DFT (r2SCAN) predicts that RhCoZnGa (space group F-43m) has a cell parameter a of 5.845 Å.

DFT (r2SCAN) predicts that S substituting for Se (site 1 of 3) in Be2ZnSe3 (space group Cc) (1 in 18) has a cell parameter a of 6.498 Å, a b-axis length of 11.29 Å, a unit cell dimension c of 6.492 Å, a mean distance between the dopant and its 4 nearest neighbours of 2.235 Å and a relative variation of the volume per atom of -0.879 %.

DFT (r2SCAN) gives a titanium-on-vanadium substitution (next to 3 Ge and 7 Si) in V2Mo2Ge3Si5 (space group Amm2) (substitution level 1/6) a cell parameter a of 9.122 Å, a b-axis length of 4.560 Å, a unit cell dimension c of 7.944 Å, a mean distance between the dopant and its 10 nearest neighbours of 2.655 Å and a relative variation of the volume per atom of 0.847 %.

DFT (r2SCAN) predicts that a tin-on-indium substitution (site 2 of 2) in La9In3N2 (space group P-3m1) (substitution level 1/6) has a cell parameter a of 7.270 Å, a unit cell dimension c of 8.899 Å, a mean distance between the dopant and its 12 nearest neighbours of 3.629 Å and a relative variation of the volume per atom of -0.469 %.

DFT (r2SCAN) predicts that a germanium-on-phosphorus substitution (next to 2 Al and 2 B) in GaAl3B2P6 (space group C2) (substitution level 1/18) has a cell parameter a of 5.099 Å, a b-axis length of 16.12 Å, a unit cell dimension c of 5.101 Å, a mean distance between the dopant and its 4 nearest neighbours of 2.301 Å and a relative variation of the volume per atom of 0.578 %.

DFT (r2SCAN) gives a titanium-on-tantalum substitution in TaVAl6 (space group P4/mmm) (substitution level 1/4) a cell parameter a of 3.789 Å, a unit cell dimension c of 8.380 Å, a mean distance between the dopant and its 12 nearest neighbours of 2.791 Å and a relative variation of the volume per atom of -0.037 %.

DFT (r2SCAN) predicts that Pd substituting for Sb in Cu3SbS4 (space group Pmn21) (1 in 4) has a cell parameter a of 7.512 Å, a b-axis length of 6.489 Å, a unit cell dimension c of 6.231 Å, a mean distance between the dopant and its 4 nearest neighbours of 2.332 Å and a relative variation of the volume per atom of -1.894 %.

DFT (r2SCAN) gives Si substituting for Ga (site 1 of 2) in Ga2AlAs3 (space group P31m) (1 in 12) a cell parameter a of 6.937 Å, a unit cell dimension c of 6.573 Å, a mean distance between the dopant and its 4 nearest neighbours of 2.398 Å and a relative variation of the volume per atom of 0.100 %.

DFT-PBEsol gives a cadmium-on-gallium substitution in Gd3GaO (space group C222) (substitution level 1/6) a cell parameter a of 6.661 Å, a b-axis length of 6.662 Å, a unit cell dimension c of 4.710 Å, a mean distance between the dopant and its 12 nearest neighbours of 3.359 Å and a relative variation of the volume per atom of 0.844 %.

DFT (r2SCAN) gives La6RhZn2 (space group P-62m) a cell parameter a of 8.818 Å and a unit cell dimension c of 3.891 Å.

rVV10 gives a silicon-on-indium substitution (site 3 of 8) in In4S3Se3 (space group Pm) (substitution level 1/16) a cell parameter a of 9.936 Å, a b-axis length of 3.937 Å, a unit cell dimension c of 13.60 Å, a mean distance between the dopant and its 6 nearest neighbours of 2.495 Å and a relative variation of the volume per atom of -0.041 %.

r2SCAN+D3(BJ) predicts that ZrNbSn2Te8 (space group Pm) has a cell parameter a of 7.343 Å, a b-axis length of 3.891 Å, a unit cell dimension c of 13.24 Å, a mass density of 6.332 g/cm³, an average nearest-neighbor distance of 2.859 Å and an angle β between the conventional lattice vectors a and c of 90.17 degrees.

DFT (r2SCAN) predicts that a sulfur-on-carbon substitution in VMoC (space group Pca2_1) (substitution level 1/8) has a cell parameter a of 5.982 Å, a b-axis length of 4.619 Å, a unit cell dimension c of 5.205 Å, a mean distance between the dopant and its 6 nearest neighbours of 2.260 Å and a relative variation of the volume per atom of 3.447 %.

hybrid DFT (HSE06) gives a barium-on-lanthanum substitution (site 2 of 2) in triclinic La2W2O9 (substitution level 1/4) a cell parameter a of 7.205 Å, a b-axis length of 7.371 Å, a unit cell dimension c of 7.399 Å, a mean distance between the dopant and its 9 nearest neighbours of 2.727 Å and a relative variation of the volume per atom of 3.592 %.

DFT (r2SCAN) gives a selenium-on-arsenic substitution (site 2 of 2) in In5P2As3 (space group F222) (substitution level 1/9) a cell parameter a of 6.055 Å, a b-axis length of 6.047 Å, a unit cell dimension c of 30.32 Å, a mean distance between the dopant and its 4 nearest neighbours of 2.743 Å and a relative variation of the volume per atom of 1.435 %.

DFT (r2SCAN) gives a lead-on-indium substitution in Au6In (space group P4/mmm) (substitution level 1/4) a cell parameter a of 4.010 Å, a unit cell dimension c of 8.581 Å, a mean distance between the dopant and its 12 nearest neighbours of 3.034 Å and a relative variation of the volume per atom of 1.792 %.

DFT (r2SCAN) gives Br substituting for S (site 3 of 6) in Hg2Zn2S3Te (space group Pm) (1 in 12) a cell parameter a of 7.212 Å, a b-axis length of 4.112 Å, a unit cell dimension c of 13.75 Å, a mean distance between the dopant and its 4 nearest neighbours of 2.961 Å and a relative variation of the volume per atom of 2.739 %.

DFT-PBEsol gives a (110) film of Ti3TaNb (around 10 Å in thickness, indices relative to the ordered structure's axes) a cell parameter a of 6.454 Å, a b-axis length of 8.401 Å, an average nearest-neighbor distance of 2.689 Å and an out-of-plane distance between the outermost atoms of 8.522 Å.

hybrid DFT (HSE06) gives CsGaH4 (space group Pnma) a cell parameter a of 10.05 Å, a unit cell dimension c of 7.980 Å and a mass density of 2.866 g/cm³.

DFT (r2SCAN) gives an iodine-on-selenium substitution (site 2 of 2) in Zn4SSeTe2 (space group R3m) (substitution level 1/6) a cell parameter a of 4.166 Å, a unit cell dimension c of 81.05 Å, a mean distance between the dopant and its 4 nearest neighbours of 2.849 Å and a relative variation of the volume per atom of 2.509 %.

DFT (r2SCAN) gives a titanium-on-zirconium substitution in ScZrPd6 (space group P4/mmm) (substitution level 1/4) a cell parameter a of 3.974 Å, a unit cell dimension c of 7.968 Å, a mean distance between the dopant and its 12 nearest neighbours of 2.775 Å and a relative variation of the volume per atom of -0.926 %.

DFT (r2SCAN) gives a zinc-on-gold substitution in Ba2Au (space group I4_1/amd) (substitution level 1/8) a cell parameter a of 9.534 Å, a unit cell dimension c of 13.47 Å, a mean distance between the dopant and its 6 nearest neighbours of 3.344 Å and a relative variation of the volume per atom of 0.837 %.

DFT-PBEsol predicts that V3CoGaSe8 (space group R3m) has a cell parameter a of 7.019 Å and a unit cell dimension c of 17.23 Å.

DFT (r2SCAN) predicts that a chlorine-on-oxygen substitution (site 3 of 6) in Mg3InAlO6 (space group R3m) (substitution level 1/18) has a cell parameter a of 3.365 Å, a unit cell dimension c of 40.88 Å, a mean distance between the dopant and its 3 nearest neighbours of 2.278 Å and a relative variation of the volume per atom of 6.560 %.

hybrid DFT (HSE06) gives RbAg2Cl3 (space group Immm) a cell parameter a of 4.302 Å, a b-axis length of 5.647 Å, a unit cell dimension c of 13.72 Å, a mass density of 4.060 g/cm³, an average nearest-neighbor distance of 2.761 Å and a shortest nearest-neighbor distance of 2.595 Å.

In the lab, Ag3Sn (P63/mmc) shows a = 2.98 Å (hcp). In the lab, Ag3Sn (Cu3Ti type (oP8), Pmmn) shows a density of 9.93 g/cm³. DFT (r2SCAN) gives Ag3Sn (space group P6_3/mmc) a cell parameter a of 6.035 Å, a unit cell dimension c of 4.782 Å, a mass density of 9.739 g/cm³, an average nearest-neighbor distance of 2.948 Å and a shortest nearest-neighbor distance of 2.937 Å.

hybrid DFT (HSE06) gives Re substituting for Al (4-fold site) in Ca2Al2O5 (space group Ima2) (1 in 8) a cell parameter a of 14.76 Å, a b-axis length of 5.303 Å, a unit cell dimension c of 5.293 Å, a mean distance between the dopant and its 4 nearest neighbours of 1.935 Å and a relative variation of the volume per atom of 1.988 %.

DFT (r2SCAN) gives a platinum-on-palladium substitution in SrMgPdAg (space group R3m) (substitution level 1/8) a cell parameter a of 4.614 Å, a unit cell dimension c of 15.98 Å, a mean distance between the dopant and its 10 nearest neighbours of 3.000 Å and a relative variation of the volume per atom of -0.236 %.

DFT (r2SCAN) gives Zr4Sb2AsP (space group P-3m1) a cell parameter a of 3.887 Å and a unit cell dimension c of 13.36 Å.

r2SCAN+D3(BJ) gives a chlorine-on-selenium substitution (site 3 of 5) in HfZr2SSe5 (space group P3m1) (substitution level 1/20) a cell parameter a of 3.742 Å, a unit cell dimension c of 18.38 Å, a mean distance between the dopant and its 3 nearest neighbours of 2.669 Å and a relative variation of the volume per atom of -0.719 %.

DFT (r2SCAN) predicts that a zinc-on-indium substitution (site 3 of 3) in In5P3As2 (space group C2) (substitution level 1/20) has a cell parameter a of 13.32 Å, a b-axis length of 5.957 Å, a unit cell dimension c of 9.419 Å, a mean distance between the dopant and its 4 nearest neighbours of 2.421 Å and a relative variation of the volume per atom of -1.308 %.

When Ti3Al (P63/mmc) is measured, a = 5.73 Å (Ni3Sn type). DFT (r2SCAN) gives Ti3Al (space group P63/mmc) a cell parameter a of 5.753 Å and a unit cell dimension c of 4.625 Å.